Within MACE-MPA-0+D3(BJ) (machine-learned potential), strontium indate (SrIn2O4) in I4/mmm is found to have an enthalpy of formation of -2.0 eV atom⁻¹.
Ga4BAs4Sb in R3m was studied in GGA-PBEsol, where its enthalpy of formation equals -0.1 eV atom⁻¹.
Within GGA-PBEsol, TiVB2 in P21/c is found to have an enthalpy of formation of -0.9 eV atom⁻¹.
Within rVV10, C5H5NS3 in P-1 is found to have an enthalpy of formation of 0.0 eV atom⁻¹.
Sr2CaB2Se6 in C2/m was studied in PET-OMat-S (machine-learned potential), where its enthalpy of formation equals -1.1 eV atom⁻¹.
Cs2NaFeClF5 in I4mm was studied in HSE, where its enthalpy of formation equals -2.6 eV atom⁻¹.
Within DFT-LDA, TlGeP in P3m1 is found to have an enthalpy of formation of 0.1 eV atom⁻¹.
Within GGA-PBEsol, Sr2HfNbSe6 in P4/mmm is found to have an enthalpy of formation of -1.2 eV atom⁻¹.
Au3Ge in Pmmn was studied in AM05, where its enthalpy of formation equals 0.0 eV atom⁻¹.
ordered HgSe0.75Te0.25 in R3m was studied in r²SCAN, where its enthalpy of formation equals -0.2 eV atom⁻¹.
Within GGA-PBEsol, BaCuSbTe3 in P21/m is found to have an enthalpy of formation of -0.6 eV atom⁻¹.
Within GGA-PBEsol, Pt3Pd4Ge4 in P3m1 is found to have an enthalpy of formation of -0.4 eV atom⁻¹.
Sc3Nb3Rh4In6 in Amm2 was studied in r²SCAN, where its enthalpy of formation equals -0.5 eV atom⁻¹.
Within HSE, HfTiGe in P4/nmm (remark: doubtful: it includes the strain energy of another functional's geometry) is found to have an enthalpy of formation of -0.8 eV atom⁻¹.
Within GAM, MgPb3SnTe5 in R3m (R3m ordering, 21% unlike pairs) (remark: doubtful: it includes the strain energy of another functional's geometry) is found to have an enthalpy of formation of -0.2 eV atom⁻¹.
Within GGA-PBEsol, Ba3Zn2Ge2 in Immm is found to have an enthalpy of formation of -0.5 eV atom⁻¹.